Simulation summary

Formula, System, Theory, Remark, Result
oxidation by aqueous H2O2 of the Si–Si bond in silicon modeled as a Si(SiH3)3–SiH3 cluster, "3 additional explicit water molecules, 1 M etchant, stepwise oxidation", LC-ωPBE-D3(BJ)/SMD//B3LYP-D4, this method missed its lab check, "Gibbs energy barrier at 25 °C (largest rise from the reactants or any minimum reached first) 148.1 kJ/mol; log10 of the Eyring rate per bond in s⁻¹ (25 °C, 1 mol/L of etchant) -13.2"
H interstitial at the asymmetric Σ75 (3 -4 0)/(2 -11 10) grain boundary in bcc Mo (52.2°), "210 sites prescreened with a machine-learned potential, this one at rank 1 from the most stable, 0.67 solute atoms per square nanometre", r2SCAN, not checked against measurements, segregation energy from its most stable site in bulk Mo (negative if bound) -0.93 eV
the gas-phase dissociative electron attachment e⁻ + AuMe2(PMe3) → AuMe(PMe3) + CH3⁻, -, PBE0-D3(BJ)//ωB97X-D3(BJ), not checked against measurements, thermochemical threshold energy at 0 K 0.31 eV
c-Si, "Fe_i center, q = +1, S = 3/2, without phonon–carrier scattering, n_def = 1×10²⁰ cm⁻³", HSE06 (partly with r2SCAN force constants) + T-matrix and Boltzmann transport, "the same calculation in r2SCAN missed its lab check on dopants that give free carriers; leaves out scattering by the defect's spin or reorientation; rough, as its electronic state depends on the k-points", reduction of the lattice thermal conductivity at 300 K 52 %; added thermal resistivity at 300 K 6.1 m K/kW
"P42/nmc Hf0.5Zr0.5O2 containing 6.25 cation% Al, 3.12 cation% Si and compensating vacancies on 1.56% of O sites", "0 GPa, Zr15Hf14Al2SiO63 quasirandom supercell, single configuration", HSE06 on r2SCAN+rVV10 geometries, "not checked against measurements; the tetragonal cell is distorted, and is tetragonal only on average", calculated band gap (counting any defect levels) 5.61 eV
amorphous In-Ga oxide (In:Ga = 1:2), "Ga atom (bonded to 5 O; 3.84 Å from the defect) at an O vacancy (charge 0; the missing O was bonded to 1 In and 2 Ga; nearest metals Ga at 1.6 Å, Ga at 1.7 Å, In at 2.2 Å, In at 3.3 Å and Ga at 3.5 Å)", r2SCAN, not checked against measurements; a learned potential made the glass; with the core hole its sign may differ, initial-state Ga 1s binding-energy shift (relative to its element's mean in the defect-free film) 0.09 eV; initial-state Ga 1s binding-energy shift (relative to the same atom without the defect) 0.09 eV
amorphous In-Ga-Zn oxide (In:Ga:Zn = 1:1:4), "O atom (bonded to 2 In and 2 Zn; 3.20 Å from the defect) at interstitial H (charge -1; as H on metal; nearest metals Zn at 1.6 Å, Zn at 1.9 Å, Zn at 2.6 Å, Zn at 2.8 Å and Zn at 2.9 Å)", LAK on r2SCAN geometries, such values missed their lab check; a learned potential made the glass; usually not the lowest form at this charge; includes a lasting rearrangement of the glass, quadrupole coupling C_Q of ¹⁷O 1.80 MHz
CHCNC* fragmentation step giving CHC* + CN* on an Ru(10-15) slab, -, r2SCAN+rVV10//rev-vdW-DF2, the same calculation in rev-vdW-DF2 missed its lab check, activation barrier from the adsorbed reactant 0.64 eV